First-principles data

r2SCAN+D3(BJ) gives InGaS2Se (Cmc21) (-1.5% axial strain in the [010] direction) a lowest optical phonon at the zone centre (negative if imaginary) of 41.16 cm⁻¹.

PET-OMat-S (machine-learned potential) gives CaLa2Te3 (P-3m1) (shear strain of +5.4% between the [0001] and [1-100] directions) a lowest optical phonon at the zone centre (negative if imaginary) of 63.05 cm⁻¹.

r2SCAN+D3(BJ)-ATM gives β-Lu2Si2O7 a lowest optical phonon at the zone centre (negative if imaginary) of 90.80 cm⁻¹, a mean electronic relative permittivity of 3.105 and a long-wavelength refractive index (mean over directions) of 1.762. When Lu2Si2O7 (C2/m) is measured, the refractive index is 1.74 (Ce-doped).

PET-OMat-S (machine-learned potential) predicts that RbMgBi (P4/nmm) ((110) biaxial strain, ε = -0.75%) has a lowest optical phonon at the zone centre (negative if imaginary) of 48.75 cm⁻¹.

PBEsol predicts that BaSrAu4Ag2Zn4 (C2/m) (external pressure of 1.5 GPa) has a lowest optical phonon at the zone centre (negative if imaginary) of 37.45 cm⁻¹.

PBEsol predicts that In4AlAs5 (Imm2) has a lowest optical phonon at the zone centre (negative if imaginary) of 44.16 cm⁻¹.

PBEsol gives MgZrZnSn (Pmmm) a lowest optical phonon at the zone centre (negative if imaginary) of 116.4 cm⁻¹, an electron-phonon coupling constant λ of 0.205 and an electrons' mean free path at 300 K of 15.29 nm.

HISS predicts that Ti2Ni (I4/mmm) (+1.2% biaxial strain in the (001) plane) has a lowest optical phonon at the zone centre (negative if imaginary) of 167.3 cm⁻¹.

HSE06 predicts that RaMgSbH (P3m1) has a lowest optical phonon at the zone centre (negative if imaginary) of 78.57 cm⁻¹.

MACE-MPA-0 (machine-learned potential) predicts that PtZn2Cu4 (I4/mmm) has a lowest optical phonon at the zone centre (negative if imaginary) of 50.83 cm⁻¹.

MACE-MPA-0+D3(BJ) (machine-learned potential) predicts that Au2SiS3 (Cmc21) (remark: doubtful: it relaxed to a cell whose proportions differ from the given one's by over 8%) has a lowest optical phonon at the zone centre (negative if imaginary) of 32.30 cm⁻¹.

r²SCAN gives SnSi6C (P3m1) (external pressure of 5 GPa) a lowest optical phonon at the zone centre (negative if imaginary) of 49.55 cm⁻¹.

r²SCAN predicts that Co2ZrGe2 (I4/mmm) ((110) biaxial strain, ε_∥ = +1.6%, ε_⊥ = 0) has a lowest optical phonon at the zone centre (negative if imaginary) of 126.3 cm⁻¹.

AM05 gives Mg2Zn2S3Te (Cmmm) a lowest optical phonon at the zone centre (negative if imaginary) of -94.00 cm⁻¹.

SevenNet-l3i5 (machine-learned potential) predicts that Sn2Pb2S3Se (Cm) has a lowest optical phonon at the zone centre (negative if imaginary) of 21.90 cm⁻¹.

HSE06 predicts that BaCaAu2P2 (P-3m1) has a lowest optical phonon at the zone centre (negative if imaginary) of 57.15 cm⁻¹.

r2SCAN+D3(BJ) gives Hf2N2Se (Immm) a lowest optical phonon at the zone centre (negative if imaginary) of 53.18 cm⁻¹, a mean electronic relative permittivity of 7.502 and a long-wavelength refractive index (mean over directions) of 2.739.

PBEsol gives WIrGe (F-43m) a lowest optical phonon at the zone centre (negative if imaginary) of 179.5 cm⁻¹, an electron-phonon coupling constant λ of 0.677 and an electrons' mean free path at 300 K of 3.165 nm.

PBEsol predicts that KMgBN2 (I-4m2) has a lowest optical phonon at the zone centre (negative if imaginary) of -179.5 cm⁻¹, a mean electronic relative permittivity of 3.346 and a long-wavelength refractive index (mean over directions) of 1.829.

PBEsol gives Hf6CNO (P312) (-1.5% uniaxial strain along [1-100]) a lowest optical phonon at the zone centre (negative if imaginary) of 92.97 cm⁻¹.

SevenNet-0 (machine-learned potential) gives PdPtAgAl (I4/mmm) a lowest optical phonon at the zone centre (negative if imaginary) of 77.32 cm⁻¹.

PBEsol predicts that In2AlGaSe6 (P1) has a lowest optical phonon at the zone centre (negative if imaginary) of 40.14 cm⁻¹.

MACE-MPA-0+D3(BJ) (machine-learned potential) predicts that In2SeS (P3m1) has a lowest optical phonon at the zone centre (negative if imaginary) of 18.90 cm⁻¹.

PET-OMat-S (machine-learned potential) predicts that RbKHgTe (F-43m) has a lowest optical phonon at the zone centre (negative if imaginary) of 33.47 cm⁻¹.

PBEsol predicts that MnCo2Sn (Fm-3m) (ε = +3% along [110], all other strain components zero) has a lowest optical phonon at the zone centre (negative if imaginary) of 185.9 cm⁻¹.

r2SCAN+D3(BJ) gives YCdNS (R-3m) (in the YZnNS lattice) a lowest optical phonon at the zone centre (negative if imaginary) of 56.79 cm⁻¹.

rVV10 gives ScAs3Se6 (R3m) (in the ScSb3Se6 lattice) a lowest optical phonon at the zone centre (negative if imaginary) of -82.83 cm⁻¹.

r²SCAN gives Ir2AgAuSn8 (I4/mmm) a lowest optical phonon at the zone centre (negative if imaginary) of 55.51 cm⁻¹.

PBEsol predicts that Cd2Sn3O8 (C2/m) (at 3 GPa) has a lowest optical phonon at the zone centre (negative if imaginary) of 97.02 cm⁻¹.

r2SCAN+D3(BJ) gives Sc2AsPSe8 (P1) a lowest optical phonon at the zone centre (negative if imaginary) of 44.64 cm⁻¹.

HSE06 predicts that InAl3N2As2 (P3m1) has a lowest optical phonon at the zone centre (negative if imaginary) of 57.10 cm⁻¹.

MACE-MPA-0 (machine-learned potential) gives Mn4Pt3Ni (P4/mmm) a lowest optical phonon at the zone centre (negative if imaginary) of 60.19 cm⁻¹.